Computed values

## TaW4 (space group C2/m), (101)-oriented surface
r2SCAN results
E_vac − E_F: 4.36 eV

## Ti3P (space group Pnma), (121)-oriented surface
PBEsol results
E_vac − E_F: 4.01 eV